Simulation summary

With rev-vdW-DF2, we obtain for the (100) surface of tetragonal LaIr2SnSb (space group P4/nmm) (6.6 Å thick film) a work function φ of 4.13 eV.
With DFT (PBEsol), we obtain for the (11-20) surface of rhombohedral FeCo3Ni4 (space group R3m) (4.9 Å thick film) a work function φ of 4.51 eV.